Sn3Zn4Ba [P4/mmm, #123] was studied in DFT-r2SCAN, where its λ_dip (reflectance) equals 570 nm and its reflectivity at the bottom of the spectral dip equals 55 %.
Sn2RhZr6 [P-62m, #189] was studied in DFT-r2SCAN, where its λ_dip (reflectance) equals 390 nm and its reflectivity at the bottom of the spectral dip equals 42 %.
Within r2SCAN+rVV10, 3R graphite (carbon) is found to have a λ_dip (reflectance) of 460 nm and a reflectivity at the bottom of the spectral dip of 23 %.
AlCaSi [I4_1md, #109] was studied in DFT-r2SCAN, where its λ_dip (reflectance) equals 480 nm and its reflectivity at the bottom of the spectral dip equals 37 %.
Within DFT-r2SCAN, Ru5V4Si [P4/mmm, #123] is found to have a λ_dip (reflectance) of 730 nm and a reflectivity at the bottom of the spectral dip of 56 %.
CuCaBaTe3 [Cmcm, #63] was studied in r2SCAN+rVV10, where its λ_dip (reflectance) equals 690 nm and its reflectivity at the bottom of the spectral dip equals 9 %.
Within DFT-r2SCAN, Pd3BaSi2 [P6/mmm, #191] is found to have a λ_dip (reflectance) of 420 nm and a reflectivity at the bottom of the spectral dip of 31 %.
Within DFT-r2SCAN, Ga2Rh3Fe [P-3m1, #164] is found to have a λ_dip (reflectance) of 720 nm and a reflectivity at the bottom of the spectral dip of 46 %.
CoTiGe [P-62m, #189] was studied in DFT-r2SCAN, where its λ_dip (reflectance) equals 500 nm and its reflectivity at the bottom of the spectral dip equals 53 %.
Rh2NiTi2 [Cmc2_1, #36] was studied in DFT-r2SCAN, where its λ_dip (reflectance) equals 620 nm and its reflectivity at the bottom of the spectral dip equals 56 %.
LiO8 [R-3m, #166] was studied in r2SCAN+rVV10, where its λ_dip (reflectance) equals 660 nm and its reflectivity at the bottom of the spectral dip equals 3 %.
Within DFT-r2SCAN, HfLaN2 [R-3m, #166] is found to have a λ_dip (reflectance) of 570 nm and a reflectivity at the bottom of the spectral dip of 12 %.